DFT results

We ran HSE06 with spin–orbit coupling on holes in BaSe2S (space group No. 113) and found that its Seebeck coefficient at 900 K (doping 1e+18 per cm³) is 816 μV/K, its Seebeck coefficient at 900 K (doping 1e+19 per cm³) is 618 μV/K, its Seebeck coefficient at 900 K (doping 1e+20 per cm³) is 420 μV/K and its Seebeck coefficient at 900 K (doping 1e+21 per cm³) is 226 μV/K. We ran HSE06 with spin–orbit coupling on holes in CdC2O4·3H2O (space group No. 2) (remark: The holes are so heavy that they may hop rather than move in bands, which the calculation assumes) and found that its Seebeck coefficient at 900 K (doping 1e+18 per cm³) is 830 μV/K, its Seebeck coefficient at 900 K (doping 1e+19 per cm³) is 632 μV/K, its Seebeck coefficient at 900 K (doping 1e+20 per cm³) is 434 μV/K and its Seebeck coefficient at 900 K (doping 1e+21 per cm³) is 235 μV/K. We ran r2SCAN with spin–orbit coupling on holes in Lu(OH)2Cl (space group No. 11) and found that its Seebeck coefficient at 900 K (doping 1e+18 per cm³) is 772 μV/K, its Seebeck coefficient at 900 K (doping 1e+19 per cm³) is 574 μV/K, its Seebeck coefficient at 900 K (doping 1e+20 per cm³) is 377 μV/K and its Seebeck coefficient at 900 K (doping 1e+21 per cm³) is 196 μV/K. We ran HSE06 with spin–orbit coupling on holes in Ba2Sr(PO4)2 (space group No. 166) and found that its Seebeck coefficient at 900 K (doping 1e+18 per cm³) is 816 μV/K, its Seebeck coefficient at 900 K (doping 1e+19 per cm³) is 617 μV/K, its Seebeck coefficient at 900 K (doping 1e+20 per cm³) is 419 μV/K and its Seebeck coefficient at 900 K (doping 1e+21 per cm³) is 224 μV/K. When free carriers (electrons) in SrCaMg2Sn2 (space group No. 156) is calculated with HSE06 with spin–orbit coupling, the Seebeck coefficient at 900 K (doping 1e+18 per cm³) is -50 μV/K, the Seebeck coefficient at 900 K (doping 1e+19 per cm³) is -51 μV/K, the Seebeck coefficient at 900 K (doping 1e+20 per cm³) is -59 μV/K and the Seebeck coefficient at 900 K (doping 1e+21 per cm³) is -59 μV/K. We ran r2SCAN with spin–orbit coupling on free carriers (electrons) in TiSnO4 (space group No. 109) and found that its Seebeck coefficient at 900 K (doping 1e+18 per cm³) is -670 μV/K, its Seebeck coefficient at 900 K (doping 1e+19 per cm³) is -472 μV/K, its Seebeck coefficient at 900 K (doping 1e+20 per cm³) is -279 μV/K and its Seebeck coefficient at 900 K (doping 1e+21 per cm³) is -119 μV/K. When free carriers (electrons) in Ba2YGaTe5 (space group No. 36) is calculated with r2SCAN with spin–orbit coupling (remark: The undoped crystal's own electrons and holes change the coefficient by 10 μV/K or more up to 10¹⁸ per cm³ at 600 K and up to 10¹⁹ at 900 K, and the second set's often at heavier doping and lower temperature too. Those values hang on the gap, and on giving electrons and holes the same relaxation time. r2SCAN usually makes a gap too narrow. HSE06 gives these bands a gap of 0.82 eV), the Seebeck coefficient at 900 K (doping 1e+18 per cm³) is -231 μV/K, the Seebeck coefficient at 900 K (doping 1e+19 per cm³) is -310 μV/K and the Seebeck coefficient at 900 K (doping 1e+20 per cm³) is -154 μV/K. We ran r2SCAN with spin–orbit coupling on free carriers (electrons) in SnGe2Si (space group No. 122) (remark: The undoped crystal's own electrons and holes change the coefficient by 10 μV/K or more up to 10¹⁸ per cm³ at 600 K and up to 10¹⁹ at 900 K, and the second set's often at heavier doping and lower temperature too. Those values hang on the gap, and on giving electrons and holes the same relaxation time. r2SCAN usually makes a gap too narrow. HSE06 gives these bands a gap of 0.92 eV) and found that its Seebeck coefficient at 900 K (doping 1e+18 per cm³) is -262 μV/K, its Seebeck coefficient at 900 K (doping 1e+19 per cm³) is -424 μV/K, its Seebeck coefficient at 900 K (doping 1e+20 per cm³) is -260 μV/K and its Seebeck coefficient at 900 K (doping 1e+21 per cm³) is -112 μV/K. When holes in MgSnTe2 (space group No. 166) is calculated with r2SCAN with spin–orbit coupling (remark: The undoped crystal's own electrons and holes change the coefficient by 10 μV/K or more up to 10¹⁹ per cm³ at 300 K, up to 10²⁰ at 600 K and up to 10²⁰ at 900 K, and the second set's often at heavier doping and lower temperature too. Those values, of which some even have their sign reversed, hang on the overlap, and on giving electrons and holes the same relaxation time. r2SCAN can close a real gap. HSE06 gives these bands no gap), the Seebeck coefficient at 900 K (doping 1e+18 per cm³) is -103 μV/K, the Seebeck coefficient at 900 K (doping 1e+19 per cm³) is -93 μV/K and the Seebeck coefficient at 900 K (doping 1e+20 per cm³) is 19 μV/K. When holes in Ga4As3P (space group P-43m) is calculated with r2SCAN with spin–orbit coupling, the Seebeck coefficient at 900 K (doping 1e+18 per cm³) is 634 μV/K, the Seebeck coefficient at 900 K (doping 1e+19 per cm³) is 438 μV/K, the Seebeck coefficient at 900 K (doping 1e+20 per cm³) is 252 μV/K and the Seebeck coefficient at 900 K (doping 1e+21 per cm³) is 108 μV/K. When free carriers (electrons) in titanite-type CaAlSiO4F is calculated with r2SCAN with spin–orbit coupling, the Seebeck coefficient at 900 K (doping 1e+18 per cm³) is -548 μV/K, the Seebeck coefficient at 900 K (doping 1e+19 per cm³) is -351 μV/K and the Seebeck coefficient at 900 K (doping 1e+20 per cm³) is -167 μV/K. We ran HSE06 with spin–orbit coupling on holes in MgCd4S5 (space group No. 160) and found that its Seebeck coefficient at 900 K (doping 1e+18 per cm³) is 711 μV/K, its Seebeck coefficient at 900 K (doping 1e+19 per cm³) is 513 μV/K, its Seebeck coefficient at 900 K (doping 1e+20 per cm³) is 319 μV/K and its Seebeck coefficient at 900 K (doping 1e+21 per cm³) is 153 μV/K. We ran HSE06 with spin–orbit coupling on holes in RhSn (space group No. 198) and found that its Seebeck coefficient at 900 K (doping 1e+18 per cm³) is 40 μV/K, its Seebeck coefficient at 900 K (doping 1e+19 per cm³) is 41 μV/K, its Seebeck coefficient at 900 K (doping 1e+20 per cm³) is 44 μV/K and its Seebeck coefficient at 900 K (doping 1e+21 per cm³) is 60 μV/K. We ran HSE06 with spin–orbit coupling on holes in YAuTe2 (space group No. 38) and found that its Seebeck coefficient at 900 K (doping 1e+18 per cm³) is -3 μV/K, its Seebeck coefficient at 900 K (doping 1e+19 per cm³) is -3 μV/K, its Seebeck coefficient at 900 K (doping 1e+20 per cm³) is -3 μV/K and its Seebeck coefficient at 900 K (doping 1e+21 per cm³) is -5 μV/K. When free carriers (electrons) in Ca4MgSe5 (space group No. 166) is calculated with HSE06 with spin–orbit coupling, the Seebeck coefficient at 900 K (doping 1e+18 per cm³) is -630 μV/K, the Seebeck coefficient at 900 K (doping 1e+19 per cm³) is -432 μV/K, the Seebeck coefficient at 900 K (doping 1e+20 per cm³) is -238 μV/K and the Seebeck coefficient at 900 K (doping 1e+21 per cm³) is -76 μV/K. We ran HSE06 with spin–orbit coupling on holes in SrVO2(PO4) (space group No. 14) (remark: The holes are so heavy that they may hop rather than move in bands, which the calculation assumes) and found that its Seebeck coefficient at 900 K (doping 1e+18 per cm³) is 810 μV/K, its Seebeck coefficient at 900 K (doping 1e+19 per cm³) is 611 μV/K, its Seebeck coefficient at 900 K (doping 1e+20 per cm³) is 413 μV/K and its Seebeck coefficient at 900 K (doping 1e+21 per cm³) is 218 μV/K.